Computed values

| Compound | Space group | Case | Functional | Result | measured |
|---|---|---|---|---|---|
| Li3In17N18 | Pm | - | r2SCAN | shear modulus 56 GPa; Young's modulus 146 GPa | - |
| BeCu2SiTe4 | I-4 | - | DD-RSH-CAM with spin-orbit coupling | calculated excess of the least direct gap over the band gap by DD-RSH-CAM 0.39 eV | - |
| Ni8Ge7Si | Pm | - | r2SCAN | energy of formation -0.29 eV/atom | - |
| Hf3Sc2Si3 | P63/mcm | - | r2SCAN | density 7.99 g/cm³; energy above competing phases 37 meV/atom; cohesive energy 5.95 eV/atom; states at Fermi level 0.38 per eV per atom | - |
| Al17Co6Fe2Ge3 | Amm2 | - | r2SCAN | net moment 0.00 μB/atom | - |
| hexagonal Laves phase Co2Mg | - | interstitial H | r2SCAN | binding energy of one added H atom 0.01 eV; volume that one added H atom takes up 5.2 Å³; change of the cell's net moment with one H atom added -0.25 μB; net moment lost on adding one H atom 0.25 μB | - |
| LiO30YZr15 | P1 | - | r2SCAN | volume 12.2 Å³/atom | - |
| AlB2BiO6 | P-31c | - | r2SCAN | energy of formation -2.48 eV/atom | - |
| CdMg2S3 | P3m1 | - | r2SCAN | density 3.85 g/cm³; energy above competing phases 46 meV/atom; cohesive energy 3.56 eV/atom | - |
| GeF2 (germanium difluoride) | P212121 | - | r2SCAN | density 3.75 g/cm³; energy above competing phases 12 meV/atom; cohesive energy 4.05 eV/atom | density 3.64 g/cm³ (orthorhombic, 298 K), cohesive energy 4.19 eV per atom (heats of formation) |
| Hf2N2Po | Immm | - | HSE06 | calculated band gap 0.79 eV | - |
| Ca2Li10Se4Te3 | P-3m1 | (01-13) face | r2SCAN+rVV10 | surface energy 0.39 J/m2 | - |
| Co2GeMn | Imm2 | - | r2SCAN | density 8.37 g/cm³; energy above competing phases 149 meV/atom; cohesive energy 4.25 eV/atom; states at Fermi level 0.50 per eV per atom | - |
| Al5As9Be2Si2 | C222 | - | HSE06 | energy of formation -0.45 eV/atom | - |
| Cs4Se4Sn | P-43m | - | r2SCAN | density 4.18 g/cm³; energy above competing phases 77 meV/atom; cohesive energy 2.96 eV/atom | - |
| Ni2RhSi6 | I4/mmm | - | r2SCAN | bulk modulus 172 GPa | - |